Calculated properties

With r2SCAN+rVV10, we obtain for B2H6 adsorbed on amorphous Si2N2O with 1.7 NH2, 3.4 OH and 3.4 NH per nm² (1.18 nm² cell) (remark: one patch of a glass that a learned potential made; the slab has a lower form) a shortest distance from the molecule's B to the surface's H of 2.68 Å and a net Bader charge of the adsorbed molecule of -0.01 e.
With transition-state theory on rev-vdW-DF2//r2SCAN+rVV10, we obtain for (1-ethyl-1,4-cyclohexadiene)(ethylbenzene)ruthenium adsorbed on a full inhibitor layer of trimethoxy(propyl)silane (bound by Si(nPr)(OMe)3 → SiC5H13O2* + CH3O*; 1.7 per nm²) on TiN(100) (clean surface) (1.78 nm² cell, gas at 10 Pa) (remark: not checked against measurements; its electronic state is in doubt; with estimated vibrations) a log10 of the equilibrium fractional coverage by the intact molecule, ignoring reactions (250 °C) of -10.3.
Calculations on the reaction MoO2Br2* → MoO2Br* + Br* on Mo(110) precovered with 10.7 Si per nm² (1.12 nm² cell) with harmonic transition-state theory on optB88-vdW//rev-vdW-DF2 (remark: the same calculation in rev-vdW-DF2 missed its lab check on clean surfaces' barriers; an adsorbed state may be short-lived; no saddle, as the path falls straight to the products; may be too fast, as any rise to the separated fragments isn't counted) yield a log10 of the forward rate constant in s⁻¹ (200 °C) of 13.0, a log10 of the forward rate constant in s⁻¹ (300 °C) of 13.0 and a log10 of the forward rate constant in s⁻¹ (400 °C) of 12.9.
Calculations on the reaction Hf(NMe2)4 → Hf(NMe2)3* + NMe2* (Hf(NMe2)4 = tetrakis(dimethylamido)hafnium) at a full inhibitor layer of pyridine (bound by pyridine → C5H4N* + ½ H2; 4.7 per nm²) on clean Cu(111) surface (1.48 nm² cell, gas at 10 Pa) with transition-state theory on rev-vdW-DF2//r2SCAN+rVV10 (remark: not checked against measurements; from a constrained structure, not a true saddle; the inhibitors move aside, over an unknown barrier; with estimated vibrations) yield a log10 of the rate constant of the reaction from the adsorbed state in s⁻¹ (250 °C) of -32.4.
With detailed balance with unit sticking on optB88-vdW//rev-vdW-DF2, we obtain for Rh(211) with adsorbed C2H4 (remark: the same calculation in rev-vdW-DF2 missed its lab check on binding energies) a log10 of the desorption rate constant in s⁻¹ (200 °C) of 0.1, a log10 of the desorption rate constant in s⁻¹ (300 °C) of 2.9 and a log10 of the desorption rate constant in s⁻¹ (400 °C) of 4.8.
With r2SCAN+rVV10, we obtain for HCl on fluorinated α-Al2O3(1-102) with a terminal F coverage of 8.2 nm⁻² and a bridging F coverage of 8.2 nm⁻² (coverage 0.82 per nm², intact) (remark: not checked against measurements; the surface is metastable, as it has a lower form) an adsorption energy (negative if bound) of -0.25 eV.
Calculations on one Pt atom on free-standing monolayer GaS with one S vacancy in the upper face (at the transition state for passing through) with r2SCAN+rVV10 (remark: the path crosses beside the opening) yield a deformation energy of the sheet of 2.53 eV.
Calculations on a self-supporting film (orientation (111), thickness 1.19 nm) of Au (Fm-3m) (5 atomic layers, 300 K, current along [10-1]) with PBEsol on rescaled r2SCAN geometries (remark: not checked against measurements) yield a ballistic conductance per width of 14.3 G₀/nm, a ballistic conductance per cross-sectional area of 0.937 ×10¹⁵ S/m², a ratio to the bulk's ballistic conductance per area of 1.02 and a ratio to the bulk's conductivity (at the same constant relaxation time) of 0.970.